Simulation summary

1. BiAlAgY4Ca in Fmmm, No. 69: r2SCAN bulk modulus K 55 GPa
2. orthorhombic arsenic anhydride: r2SCAN E_form -1.21 eV per atom [experimental value: formation enthalpy -221.1 kcal/mol (298 K)]